Calculated properties

compound  symmetry  system  method  remark  surface energy σ [J m⁻²]  lab value
AlB2P3  P3m1, no. 156  (11-20) surface, t_film = 6.8 Å  DFT-PBE  -  0.9  -
Ti4ZrN5  I4/mmm, no. 139  (110) surface, t_film = 8.5 Å  DFT (LDA)  -  1.6  -
MoW  Imma, no. 74  (010) surface, t_film = 6.7 Å  DFT (LDA)  doubtful: it includes the strain energy of another functional's geometry  3.7  -
AlAu2Mg  P6_3/mmc, no. 194  (10-10) surface, t_film = 3.8 Å  r2SCAN+D3(BJ)-ATM  doubtful: it includes the strain energy of another functional's geometry  1.5  -
Ti2Hf2CN3  R-3m, no. 166  (11-20) surface, t_film = 4.7 Å  DFT-PBE  -  3.0  -
Nb4C3  R-3m  (11-20) surface, 6.2 Å film  PET-OMAD-S (machine-learned potential)  doubtful: the cell isn't fully relaxed  3.2  -
hexagonal close-packed nickel  -  (0001) surface, t_film = 8.0 Å  CHGNet 0.3.0 (machine-learned potential)  -  1.7  Ni (Fm-3m): mean surface energy = 1.86 J/m²
ErLiO2  I4_1/amd, no. 141  (001) surface, t_film = 7.8 Å  SevenNet-l3i5+D3(BJ) (machine-learned potential)  -  1.1  -